Computed values

Calculations on anti-CdI2-type Ti₂O (-1% strain applied along the [1-100] axis) with PBEsol yield a V/N of 11.8 Å³/atom.
Calculations on FeIn₅ in #140 with PBEsol yield a minimum optical phonon frequency ω_min at the Γ point (imaginary modes negative) of 36.74 cm-1.